{"compound": "InGa3Al2P6", "space_group": "C2", "system": "(100) surface, 11.7 Å film", "method": "N12-SX", "calculated band gap Eg [eV]": 1.94}
{"compound": "Al1 Fe1 La2 O6(100) slab", "space_group": "I4/m", "system": "film thickness 8.1 Å", "method": "HSE06", "remark": "not the ground state", "calculated band gap Eg [eV]": 3.28}
{"compound": "Ge1 Pt1 Ta1", "space_group": "Pnma", "method": "r²SCAN", "calculated band gap Eg [eV]": 0.00}
{"compound": "ordered Zr0.5Ti0.5B2(11-20) slab", "space_group": "P6/mmm", "system": "film thickness 6.2 Å", "method": "r²SCAN", "calculated band gap Eg [eV]": 0.00}
{"compound": "ordered MoSe0.5Te1.5", "space_group": "Pm", "system": "ultrathin sheet, thickness of 3 layers", "method": "r²SCAN+rVV10+SOC", "calculated band gap Eg [eV]": 0.00}
{"compound": "HfTa2Co4Ge2Si2", "space_group": "Immm", "method": "HSE12s", "calculated band gap Eg [eV]": 0.00}
{"compound": "La4 Se3 Sn1(100) slab", "space_group": "I4/mmm", "system": "film thickness 15.4 Å", "method": "HISS", "calculated band gap Eg [eV]": 0.00}
{"compound": "AgAl", "space_group": "P21/m", "method": "r²SCAN-L", "calculated band gap Eg [eV]": 0.00}